Simulation summary

| Compound | Space group | Case | Theory | CBM depth below vacuum [eV] |
|---|---|---|---|---|
| Hf2 S5 Se1 Ti1 | Cm, No. 8 | two-dimensional (2D) nanosheet, thickness of 2 layers | r2SCAN+rVV10 | 5.58 |
| In2TeS4 | I4/m | (100) surface, 14.5 Å film | WC | 4.55 |